Within r2SCAN, orthorhombic Ni$_{3}$Cu$_{3}$Sn$_{2}$ in Pmm2, no. 25 is found to have a DOS within ~0.2 eV of E$_{F}$ of 0.488 states/eV per atom.

wurtzite AlP in P63mc (+3% uniaxial strain along [1-100]) was studied in PBEsol, where its energy difference ΔE with respect to the unstrained lattice equals 6.930 meV atom⁻¹ and its uniaxial tensile stress (negative in compression) equals 3.592 GPa.